{"compound": "Si(100)-(2×1), with one F on each dimer atom", "system": "one impact of a neutral 35 eV Ar atom, incident along the normal, aimed at a point 0.1 Å from the highest atom, which is F, on a line that passes 0.11 Å from F 1.5 Å above the top and 0.60 Å from Si at the top, slab at 0 K", "method": "r²SCAN molecular dynamics", "remark": "not checked against measurements; a longer run might end differently; one trajectory, not a mean", "number of bonds of the slab remaining broken among retained atoms, after relaxation": 2, "new-bond count of the slab between retained atoms, after relaxing": 2}